DFT results

Crystal & Case & Functional & ΔZPE for co-adsorption of both molecules prior to reaction [eV] \\
\hline
β-Si3N4(0001) surface with 6.0 NH2 groups and 6.0 NH groups per nm² & etch step (*N)2(*NH)SiF + HF(g) + H2O(g) → (*N)2SiF2···*NH2 + H2O(g) (HF adding across the Si-N back bond (to *NH), with H2O as the proton's relay; biaxially strained by -2%), 1.44 nm² supercell & r2SCAN+rVV10 & 0.19 \\